Simulation summary

Calculations on the N self-interstitial complexed with Sc on the Ga site in α-GaN (charge -1, atom: N with 1 N at 1.45 Å, 2 Ga at 1.80 to 2.17 Å and 1 Sc at 1.99 Å, part of the defect) with r2SCAN yield a ground-state q_Bader(N) of -1.13 e and a shift in the QTAIM atomic charge of N from its value in the defect-free crystal of 0.48 e. With r2SCAN on r2SCAN+rVV10 geometries, we obtain for a surface N atom (bonded to 2 H, O and Hf; donating an H bond to F; 0.2 Å above the adsorbate-free surface's top heavy atom) beside reacted ClF3 (split into ClF (with no bond to the surface) and 2 × F (on Hf)) on aminated m-HfO2(001) with 3.8 bridging NH2/nm² and 3.8 bridging OH/nm² (coverage = 0.95/nm2) (remark: the surface is metastable, as it has a lower form; other products may be lower) a ground-state partial charge on N from Bader analysis of -0.77 e. Calculations on an N atom (bonded to 2 C and Hf; accepting an H bond from N; one of 3 alike) of intact adsorbed Hf(NMe2)4 on AlN(10-10) with one NH2 on each surface Al atom and one H on each surface N atom (coverage = 1.08/nm2) with r2SCAN on r2SCAN+rVV10 geometries yield a ground-state partial charge on N from Bader analysis of -1.33 e, a Bader charge on core-ionised N, counting the hole's positive charge of -1.21 e and a Bader electrons gained by the adsorbate upon core-hole creation (overestimates the charge transfer) of 0.10. With r2SCAN, we obtain for O on the N site complexed with a N-on-B antisite defect in h-BN in P6_3/mmc (at the measured lattice, charge -1, atom: N with 2 N at 1.46 to 1.47 Å, part of the defect) a ground-state q_Bader(N) of -0.34 e and a shift in the QTAIM atomic charge of N from its value in the defect-free crystal of 1.88 e. With r2SCAN on r2SCAN+rVV10 geometries, we obtain for an N atom (in a molecule with no bond to the surface; bonded to 2 N) of intact adsorbed benzotriazole on 1 ML H(fcc)/Ru(0001) (coverage = 0.99/nm2) (remark: a charge-transfer final state, so the main line may lie higher) a Bader charge on core-ionised N, counting the hole's positive charge of -0.39 e and a Bader electrons gained by the adsorbate upon core-hole creation (overestimates the charge transfer) of 0.69. Calculations on a surface N atom (bonded to H and 3 Ti, and to Hf of the adsorbate; donating an H bond to Br; 0.1 Å above the adsorbate-free surface's top heavy atom; one of 3 alike) beside intact adsorbed HfBr4 on TiN(111) with NH adsorbed at 100% of the lattice positions that the next N atoms would occupy (coverage = 1.08/nm2) with r2SCAN on r2SCAN+rVV10 geometries (remark: an idealized termination) yield a ground-state partial charge on N from Bader analysis of -1.60 e and a Bader charge on core-ionised N, counting the hole's positive charge of -1.42 e. With r2SCAN on r2SCAN+rVV10 geometries, we obtain for an N atom (in C6H18N3Si; bonded to 2 C and Si, and to Si of the surface; N-C 1.49 Å, N-Si 2.09 Å, N-surface Si 1.80 Å) of reacted SiH(NMe2)3 (split into C6H18N3Si (on N and Si) and H (on N)) on clean (0001) surface of β-Si3N4 (coverage = 0.67/nm2) (remark: the surface is metastable, as it has a lower form; other products may be lower) a ground-state partial charge on N from Bader analysis of -1.58 e, a Bader charge on core-ionised N, counting the hole's positive charge of -1.37 e and a Bader electrons gained by the adsorbate upon core-hole creation (overestimates the charge transfer) of 0.22. Calculations on an N atom (in C9H17N2O3Zr; bonded to 2 C and Zr; one of 2 alike) of the adsorbed product of the step O-Zr(C5H5)(NMe2)2* + O3 → O-Zr(NMe2)2(C5H5O3)* (earlier: ZrCp(NMe2)3 binds at O-H and loses NMe2 as HNMe2) on α-cristobalite SiO2(101) with 4.9 single silanols per nm² (coverage 0.61 per nm²) with r2SCAN on r2SCAN+rVV10 geometries (remark: the product may have lower forms) yield a ground-state partial charge on N from Bader analysis of -1.30 e, a Bader charge on core-ionised N, counting the hole's positive charge of -1.20 e, a Bader electrons gained by the adsorbate upon core-hole creation (overestimates the charge transfer) of 0.10 and an initial-state N 1s CLS range over like atoms (max − min) of 0.15 eV.